First-principles data

According to GGA-PBEsol, Li3PS4 (P-43m) has a lowest optical phonon at the zone centre (negative if imaginary) of 105.0 cm⁻¹.